First-principles data

At the vdW-DF2 level, Ba2LuPO6 (Fm-3m) shows a formation energy of -2.97 eV/atom.